First-principles data

Q: What does optB86b-vdW on r²SCAN geometries give for Zr in solid solution in IrO2 [P42/mnm] (chemical-potential range limited by precipitation of the pure elements or by vacancies forming spontaneously, without other compounds as competing phases) (remark: the same calculation in r2SCAN missed its lab check; this route is in doubt)?
A: The equilibrium activation energy for diffusion by the Ir vacancy mechanism, relative to its most stable site (Ir-rich limit) is 7.57 eV and the activation energy for Ir-vacancy-mediated diffusion at equilibrium under O-rich conditions, referenced to the most stable site is 4.73 eV.